Simulation summary

F6 Hg3 Nb1 in P-31m | rev-vdW-DF2 | mass density 7.76 g/cm3 | signed distance to the hull of all other phases (positive above) -43 meV/atom | electronic density of states at the Fermi level N(EF) 0.09 per eV per atom
C1 Sc1 Tc3 in Pm-3m | r2SCAN+rVV10 | mass density 8.35 g/cm3 | signed distance to the hull of all other phases (positive above) 215 meV/atom | cohesive energy 6.47 eV atom⁻¹ | electronic density of states at the Fermi level N(EF) 0.64 per eV per atom
Ag6 Sr5 Te2 in P-3m1 | r2SCAN+rVV10 | mass density 5.74 g/cm3 | signed distance to the hull of all other phases (positive above) 61 meV/atom | cohesive energy 3.34 eV atom⁻¹ | electronic density of states at the Fermi level N(EF) 0.31 per eV per atom
Hg5Sn2F12 in P-1 | r2SCAN+rVV10 | mass density 7.40 g/cm3 | cohesive energy 3.14 eV atom⁻¹
Au2 Ga2 Sr1 in P4/nmm | r²SCAN | mass density 9.65 g/cm3 | signed distance to the hull of all other phases (positive above) -21 meV/atom | cohesive energy 3.50 eV atom⁻¹ | electronic density of states at the Fermi level N(EF) 0.41 per eV per atom
LuSeCl in Pmmn | r2SCAN+D4 | mass density 5.84 g/cm3 | signed distance to the hull of all other phases (positive above) 8 meV/atom
Br6 K2 Se1 in P4/mnc | r2SCAN+rVV10 | mass density 3.83 g/cm3 | signed distance to the hull of all other phases (positive above) -49 meV/atom | cohesive energy 2.51 eV atom⁻¹
Ba1 Cu2 Sb4 in I4/mmm | r²SCAN | mass density 6.03 g/cm3 | signed distance to the hull of all other phases (positive above) 151 meV/atom | cohesive energy 3.10 eV atom⁻¹ | electronic density of states at the Fermi level N(EF) 0.38 per eV per atom
Bi4 Hg1 P2 in C2/m | r2SCAN+rVV10 | mass density 8.74 g/cm3 | signed distance to the hull of all other phases (positive above) 110 meV/atom | cohesive energy 2.46 eV atom⁻¹ | electronic density of states at the Fermi level N(EF) 0.06 per eV per atom
Ge1 S2 in P4_2/nmc | r2SCAN+rVV10 | mass density 3.42 g/cm3 | signed distance to the hull of all other phases (positive above) 26 meV/atom | cohesive energy 3.78 eV atom⁻¹; vs measured: Ge1 S2 (phase not stated): cohesive energy = 3.63 eV per atom (heats of formation); Ge1 S2 (β (low-temperature form)): density = 2.99 g/cm³
Cs4 Hf1 P4 Si1 in C2 | r2SCAN+rVV10 | mass density 4.23 g/cm3 | signed distance to the hull of all other phases (positive above) 25 meV/atom | cohesive energy 3.64 eV atom⁻¹
RbCrSe2 in R-3m | r2SCAN+rVV10 | mass density 5.03 g/cm3 | signed distance to the hull of all other phases (positive above) -38 meV/atom | cohesive energy 3.60 eV atom⁻¹
Ac1 Bi1 Br1 in Cmcm | vdW-DF3-opt2 | mass density 8.03 g/cm3 | electronic density of states at the Fermi level N(EF) 0.11 per eV per atom
Ba1 Ca1 O6 Zr2 in Imm2 | r²SCAN | mass density 5.41 g/cm3 | signed distance to the hull of all other phases (positive above) 44 meV/atom | cohesive energy 6.81 eV atom⁻¹
As1 Cl6 Rb1 in R-3 | rev-vdW-DF2 | mass density 2.95 g/cm3 | signed distance to the hull of all other phases (positive above) 33 meV/atom
Be2 F5 Li1 in Ccc2 | r2SCAN+rVV10 | mass density 1.44 g/cm3 | cohesive energy 5.13 eV atom⁻¹
Y2MgCBr4 in P-3m1 | rev-vdW-DF2 | mass density 4.50 g/cm3
Cr3 Ga1 S6 in R3 | r²SCAN | mass density 4.00 g/cm3 | signed distance to the hull of all other phases (positive above) 64 meV/atom | cohesive energy 4.03 eV atom⁻¹
Cu1 Ge1 Li3 S4 in P-42m | rev-vdW-DF2 | mass density 2.98 g/cm3 | signed distance to the hull of all other phases (positive above) 120 meV/atom
Fe1 S1 Sb1 in P2_1/c | r²SCAN | mass density 7.06 g/cm3 | signed distance to the hull of all other phases (positive above) 114 meV/atom | cohesive energy 3.64 eV atom⁻¹; vs measured: density = 6.72 g/cm³ (gudmundite, measured on natural mineral)
monoclinic LaTaO4 in P2_1/c | r²SCAN | mass density 7.78 g/cm3 | signed distance to the hull of all other phases (positive above) -54 meV/atom | cohesive energy 7.40 eV atom⁻¹
In5 Ti2 in P4/mbm | r²SCAN | mass density 7.37 g/cm3 | signed distance to the hull of all other phases (positive above) -101 meV/atom | cohesive energy 3.30 eV atom⁻¹ | electronic density of states at the Fermi level N(EF) 0.37 per eV per atom
As1 K1 Mg1 in P4/nmm | r²SCAN | mass density 2.86 g/cm3 | signed distance to the hull of all other phases (positive above) -123 meV/atom | cohesive energy 2.66 eV atom⁻¹
simple cubic Bi in Pm-3m, treated as non-magnetic | r2SCAN+rVV10 | mass density 10.27 g/cm3 | cohesive energy 2.49 eV atom⁻¹ | electronic density of states at the Fermi level N(EF) 0.525 per eV per atom; vs measured: Bi (R-3m): density = 9.78 g/cm³, cohesive energy = 2.172 eV per atom (enthalpy of atomisation)